We ran DFT-PBEsol on Lu3Os (Pnma) (r2SCAN structure, axes c < a < b) and found that its Sharvin conductance per unit area through the (001) plane is 0.234 ×10¹⁵ S/m², its Sharvin conductance per unit area through the (100) plane is 0.222 ×10¹⁵ S/m², its Sharvin conductance per unit area through the (010) plane is 0.243 ×10¹⁵ S/m², its Sharvin conductance per unit area through the (110) plane is 0.231 ×10¹⁵ S/m², its Sharvin conductance per unit area through the (101) plane is 0.230 ×10¹⁵ S/m² and its Sharvin conductance per unit area through the (011) plane is 0.231 ×10¹⁵ S/m².
We ran DFT-r2SCAN on Pd_Al in alpha-aluminum(III) oxide (overall spin moment 1 μB when the defect charge is 0, 2 μB when it is -1) (remark: such values missed their lab check) and found that its Franck–Condon relaxation energy in charge state 0 after a vertical transition from charge state -1 is 1.24 eV, its mean number of phonons emitted (Huang–Rhys factor) on relaxing in charge state 0 from the charge -1 geometry is 19, its effective phonon frequency ħΩ for charge state 0 in the 0/-1 configuration coordinate diagram is 56 meV, its Franck–Condon relaxation energy in charge state -1 after a vertical transition from charge state 0 is 1.37 eV, its mean number of phonons emitted (Huang–Rhys factor) on relaxing in charge state -1 from the charge 0 geometry is 21 and its effective phonon frequency ħΩ for charge state -1 in the 0/-1 configuration coordinate diagram is 55 meV.
When a 3-atom Ni cluster on bare GaN(10-10) (lowest form found, unreacted with the surface) is calculated with rev-vdW-DF2 (remark: the same calculation in r2SCAN+rVV10 missed its lab check), the E_b/n relative to isolated adatoms (positive = attractive) is 0.60 eV, the detachment energy of one atom to an isolated adatom is 0.86 eV and the energy per metal atom referenced to the bulk phase of the metal is 1.25 eV.
We ran LAK on r²SCAN geometries on an O atom (bonded to 1 Ga and 2 Zn; to 1 Ga and 3 Zn without the defect; 1.61 Å from the defect) at interstitial H (charge +1; as a hydroxyl; nearest metals Zn at 2.4 Å, Ga at 2.6 Å, Ga at 2.6 Å, Zn at 2.8 Å and Zn at 2.8 Å) in non-crystalline Ga-Zn oxide of metal composition Ga:Zn = 5:1 (remark: such values missed their lab check; a learned potential made the glass) and found that its oxygen-17 quadrupolar coupling C_Q is -2.90 MHz.
When an O atom (bonded to 2 In, 1 Ga and 1 Zn; 3.70 Å from the defect) at interstitial H (charge -1; as a hydroxyl; nearest metals Zn at 2.3 Å, In at 2.5 Å, Ga at 2.6 Å, In at 2.8 Å and In at 3.4 Å) in In-Ga-Zn oxide (amorphous, 3:2:1 metal atomic ratio) is calculated with DFT-r2SCAN (remark: not checked against measurements; a learned potential made the glass; it may ionize in a larger cell; metals trap two of the electrons, and in HSE06 such forms are almost never as stable as charge +1; without the cell's charged background, about 0.2 eV higher per unit of positive charge; with the core hole its sign may differ), the initial-state ΔBE(O 1s) vs. the O mean in the defect-free film is 0.87 eV and the change in the atom's initial-state O 1s binding energy on introducing the defect is -0.10 eV.
We ran ωB97M-V//ωB97X-D3(BJ) on the breakup of free InH3(NH3)⁻ (a cluster of weakly interacting fragments) into the InH3⁻ anion and neutral NH3 (remark: not checked against measurements) and found that its reaction energy for dissociation at 0 K is 0.21 eV.
When an In atom (bonded to 5 O; 3.56 Å from the defect) at an O vacancy holding two H (charge 0; as two H on metals; the missing O was bonded to 4 Ga; nearest metals Ga at 1.6 Å, Ga at 2.1 Å, Ga at 2.3 Å, Ga at 2.3 Å and Ga at 3.2 Å) in amorphous In-Ga oxide (In:Ga = 1:2) is calculated with LAK on r²SCAN geometries (remark: such values missed their lab check, which had only other elements; a learned potential made the glass), the QCC C_Q for In-115 is -264 MHz.
When the reaction Cl* + PH2(tBu) → PH(tBu)* + HCl (PH2(tBu) = (tert-butyl)phosphine) on dimerized Si(100)-(2×1) surface saturated with one Cl atom per dimer atom (10 Pa gas pressure, 1.18 nm² cell) is calculated with transition-state theory on r²SCAN+rVV10 (remark: this method missed its lab check on sticking probabilities; a higher saddle may lie on the way; the saddle may be that of another motion), the log10 of the net turnover frequency in s⁻¹ at 150 °C, neglecting competing reactions is -11.4, the log10 of the net turnover frequency in s⁻¹ at 250 °C, neglecting competing reactions is -9.5, the log10 of the net turnover frequency in s⁻¹ at 350 °C, neglecting competing reactions is -8.2 and the log10 of the net turnover frequency in s⁻¹ at 450 °C, neglecting competing reactions is -7.2.
When an O atom (neighbours Ga at 1.85 Å (which has 4 O), Ga at 1.89 Å (4 O), Zn at 1.93 Å (4 O); 3.27 Å from the defect) at an O vacancy (charge +2; the missing O was bonded to 2 In and 1 Zn; nearest metals In at 2.2 Å, Ga at 2.4 Å, Zn at 2.7 Å, Ga at 3.0 Å and In at 3.0 Å) in glassy InGaZnO4 (broadened by 1 eV, energy scale aligned to the experimental peak of ZnO) is calculated with r²SCAN with half a core hole (remark: not checked against measurements; a learned potential made the glass), the σ_abs at the only O K-edge peak is 1.30 Mb.
We ran optB88-vdW//r²SCAN+rVV10 on benzaldehyde adsorbed on clean Ru(0001) surface (surface cell area 1.01 nm²) (remark: not checked against measurements) and found that its adsorption energy of the intact molecule, negative when bound is -3.06 eV.
We ran DFT-r2SCAN on rhodium diffusion by exchange with a vacancy in nickel monoaluminide (NiAl) (#221) (Al sublattice, paired with V_Al, rich limits at the elemental references or the onset of spontaneous vacancy formation, other compounds not considered) (remark: this method missed its lab check; a lower, disordered structure isn't counted; an upper bound; diffusion in real samples may be far faster) and found that its Ni-rich activation energy for diffusion via equilibrium vacancies is 2.98 eV and its Al-rich activation energy for diffusion via equilibrium vacancies is 4.04 eV.
We ran r²SCAN+rVV10 on a rutile cell of 8 TiO2 formula units in which tin replaces 1 of the titanium atoms (commensurately strained (110) thin film on MoO2, film space group Cm, ideal rutile frame with b ≥ a) (remark: not checked against measurements; undoped rutile TiO2 comes out much too soft; includes local shifts around the defects) and found that its mean polar off-centring of titanium along the a axis is 0.030 Å, its polar displacement parallel to b averaged over titanium sites is 0.030 Å and its polar displacement parallel to c averaged over titanium sites is 0.001 Å.
When the gas-phase ion-pair formation e⁻ + MoS2 → MoS⁺ + S⁻ + e⁻ is calculated with CCSD(T)//ωB97X-D3(BJ) (remark: not checked against measurements; some of this molecule's thresholds have a large triples correction; spin-contaminated), the 0 K thermochemical limit for the reaction is 9.96 eV.
When the aqueous conversion of [Sn(C6H6O7)(OH)2(H2O)2] (distorted octahedral, singlet, ligand bound by 1 alcohol O and 1 carboxyl O, protonated at carboxyl O ×2) to [Sn(C6H5O7)(OH)(H2O)2] (octahedral, singlet, ligand bound by 1 alcohol O and 2 carboxyl O, protonated at carboxyl O) (balanced by liquid water; ligand, in any protonation state: citrate) is calculated with PBE0-D3(BJ)/SMD//B3LYP-D4 with no outer waters (remark: not checked against measurements), the standard free energy change ΔG° at 25 °C is -1.3 kJ mol⁻¹.
When bis(ethylcyclopentadienyl)ruthenium adsorbed on a full inhibitor layer of 3-hexyne (bound by hexyne → C6H9* + ½ H2; 3.4 per nm²), less one molecule per cell, on bare Co(0001) (1.47 nm² cell) is calculated with r²SCAN+rVV10 (remark: not checked against measurements), the adsorption energy of the intact molecule, negative when bound is -0.82 eV.
We ran r²SCAN+rVV10 on a rearranged NH2- and NH-terminated amorphous Si3N4 surface at an adsorbed HF coverage of 5.2 nm⁻² (1.16 nm² supercell) (remark: a rebuilt layer, which a real surface needn't reach; one patch of a glass that a learned potential made) and found that its surface-modification-induced change in vacuum level relative to the electrostatic potential at the slab center is 0.23 eV.